Computed values

An In atom (bonded to 6 O at 2.08 to 2.33 Å) in amorphous indium-gallium oxide (1:2 In:Ga) (defect-free, melt-quenched sample 3) was studied in r²SCAN with semicore states (remark: such values missed their lab check, which had only other elements; a learned potential made the glass; the sign means little, as η is near 1), where its quadrupole coupling C_Q of ¹¹⁵In equals 262 MHz.
An In atom (with a share of the trapped electrons; neighbours O at 2.05, 2.09, 2.41 and 2.50 Å; nearest metal In at 2.86 Å; 4.44 Å from the defect) at interstitial H (charge -1; as a hydroxyl; nearest metals Zn at 2.4 Å, In at 2.6 Å, In at 2.7 Å, In at 3.0 Å and In at 3.3 Å) in a-InGaZnO (In:Ga:Zn = 4:1:1) was studied in HSE06 on r²SCAN geometries (remark: such values missed their lab check, which had only other elements; a learned potential made the glass; metals trap two of the electrons, and in HSE06 such forms are almost never as stable as charge +1; includes a lasting rearrangement of the glass; the sign means little, as η is near 1), where its quadrupole coupling C_Q of ¹¹⁵In equals -410 MHz and its field-gradient asymmetry η equals 0.99.
Within LAK on r²SCAN geometries, an In atom (bonded to 5 O at 2.07 to 2.30 Å) in amorphous In-Zn oxide (In:Zn = 2:1) (defect-free, quenched sample 4) (remark: such values missed their lab check, which had only other elements; a learned potential made the glass) is found to have a quadrupole coupling C_Q of ¹¹⁵In of 101 MHz.
An In atom (bonded to 6 O at 2.07 to 2.47 Å) in amorphous indium-gallium oxide (2:1 In:Ga) (defect-free, melt-quenched sample 7) was studied in LAK on r²SCAN geometries (remark: such values missed their lab check, which had only other elements; a learned potential made the glass; the sign means little, as η is near 1), where its quadrupole coupling C_Q of ¹¹⁵In equals 243 MHz.
An In atom (bonded to 6 O at 2.08 to 2.31 Å) in amorphous indium-zinc oxide (1:2 In:Zn) (defect-free, melt-quenched sample 6) was studied in LAK on r²SCAN geometries (remark: such values missed their lab check, which had only other elements; a learned potential made the glass), where its quadrupole coupling C_Q of ¹¹⁵In equals -198 MHz.
An In atom (bonded to 5 O at 2.07 to 2.30 Å) in amorphous indium-zinc oxide (5:1 In:Zn) (defect-free, melt-quenched sample 7) was studied in LAK on r²SCAN geometries (remark: such values missed their lab check, which had only other elements; a learned potential made the glass), where its quadrupole coupling C_Q of ¹¹⁵In equals -268 MHz.
Within r²SCAN with semicore states, an In atom (bonded to 5 O at 2.09 to 2.22 Å) (the higher in coupling of 2 such) in amorphous In-Ga oxide (In:Ga = 3:1) (defect-free, quenched sample 6) (remark: such values missed their lab check, which had only other elements; a learned potential made the glass) is found to have a quadrupole coupling C_Q of ¹¹⁵In of 233 MHz.
An In atom (bonded to 6 O; 3.46 Å from the defect) at an O vacancy with one H 4.0 Å away (charge -1; as H on metal; the missing O was bonded to 2 In and 2 Zn; the metals nearest to the vacant site are Ga at 1.6 Å, In at 1.6 Å, Zn at 2.1 Å, Ga at 3.2 Å and Zn at 3.4 Å) in a-InGaZnO (In:Ga:Zn = 3:1:1) was studied in DFT-r2SCAN (remark: such values missed their lab check, which had only other elements; a learned potential made the glass; it may ionize in a larger cell; metals trap two of the electrons, and in HSE06 such forms are almost never as stable as charge +1), where its quadrupole coupling C_Q of ¹¹⁵In equals -238 MHz and its field-gradient asymmetry η equals 0.39.
An In atom (bonded to 6 O at 2.10 to 2.40 Å) in amorphous indium-gallium oxide (1:1 In:Ga) (defect-free, melt-quenched sample 7) was studied in r²SCAN with semicore states (remark: such values missed their lab check, which had only other elements; a learned potential made the glass), where its quadrupole coupling C_Q of ¹¹⁵In equals -155 MHz.
An In atom (bonded to 5 O; 3.86 Å from the defect) at an O vacancy holding one H (charge +1; as H on metal; the missing O was bonded to 4 In; nearest metals In at 2.2 Å, In at 2.3 Å, In at 2.3 Å, In at 2.6 Å and In at 3.9 Å) in amorphous In2O3 was studied in LAK on r²SCAN geometries (remark: such values missed their lab check, which had only other elements; a learned potential made the glass), where its quadrupole coupling C_Q of ¹¹⁵In equals -193 MHz.
An In atom (bonded to 5 O at 2.06 to 2.17 Å) in amorphous In-Ga-Zn oxide (In:Ga:Zn = 10:1:1) (defect-free, quenched sample 7) was studied in LAK on r²SCAN geometries (remark: such values missed their lab check, which had only other elements; a learned potential made the glass), where its quadrupole coupling C_Q of ¹¹⁵In equals 298 MHz.
An In atom (bonded to 5 O at 2.10 to 2.30 Å) in amorphous indium-zinc oxide (1:1 In:Zn) (defect-free, melt-quenched sample 7) was studied in r²SCAN with semicore states (remark: such values missed their lab check, which had only other elements; a learned potential made the glass; the sign means little, as η is near 1), where its quadrupole coupling C_Q of ¹¹⁵In equals 209 MHz.